DFT results

| crystal | space group | method | rigidity modulus [GPa] | elastic modulus (E) [GPa] |
|---|---|---|---|---|
| MgZn2As2 | I4_1/acd, #142 | r2SCAN+rVV10 | 30 | 78 |
| Y3C2 | P-3m1 | r²SCAN | 29 | 74 |
| Cs4Pt3S5 | R-3, #148 | r²SCAN | 7 | 18 |
| BeGa2O4 | I-42d, #122 | r²SCAN | 72 | 185 |
| KBiTe2 | R-3m, #166 | r2SCAN+rVV10 | 18 | 44 |
| orthorhombic rhenium dioxide | - | r²SCAN | 168 | 423 |
| Al6WO12 | R-3, #148 | r²SCAN | 43 | 109 |
| In5Ga2 | Ibam, #72 | r²SCAN | 4 | 12 |
| Ge5Si | Pbam, #55 | r²SCAN | 53 | 128 |
| potassium dithioferrate | Pbca, #61 | r²SCAN | 15 | 37 |
| RhGa5 | I4/mcm, #140 | r²SCAN | 32 | 88 |
| Y3ScO6 | Ia-3, #206 | r²SCAN | 69 | 181 |